According to DFT-HSE06, the (10-10) face of PdRhSe3 (space group R-3, rhombohedral) (film 3.7 angstroms in thickness) (remark: doubtful: it includes the strain energy of another functional's geometry) has a γ_surf of 0.34 J/m2.
At the optB86b-vdW level, IrPdPtAgO6 (space group R3, rhombohedral) shows an electronic density of states near the Fermi level (within about 0.4 eV) of 0.642 states/eV per atom and an enthalpy of mixing ΔH_mix from the R3 end members IrPt2AgO6 and IrPd2AgO6 of 9.322 meV atom⁻¹.
At the DFT-HSE06 level, the (100) face of Cd5S3Se2 (space group Imm2, orthorhombic) (film 8.4 angstroms in thickness) shows an electron affinity (EA) of 3.99 eV.
According to TM, MoCoNi2 (space group Cmcm, orthorhombic) has an electronic density of states near the Fermi level (within about 0.2 eV) of 0.878 states/eV per atom.
At the DFT-r2SCAN level, Sb substituting for Sn in antiperovskite Co3SnC (space group Pm-3m) (1 in 7) shows a cell length a of 3.825 Å, a doped-site bond distance d_avg, averaged over the 12 nearest neighbours of 2.694 Å and a lattice volume change on a per-atom basis of 0.051 %.
According to DFT-PBEsol, the (100) surface of Cd5S2Se3 (space group Imm2) (8.5 Å film) has an electron affinity (EA) of 4.36 eV.
At the DFT-PBEsol level, Gd substituting for Cd in zinc-blende CdTe (space group F-43m) (1 in 16) shows a cell length a of 6.537 Å, a doped-site bond distance d_avg, averaged over the 4 nearest neighbours of 3.001 Å and a lattice volume change on a per-atom basis of 2.246 %.
According to DFT-HSE06, the (010) face of LiTlZnSe2 (space group C2/m, monoclinic) (film 6.2 angstroms in thickness) has a calculated minimum direct energy gap of 2.579 eV.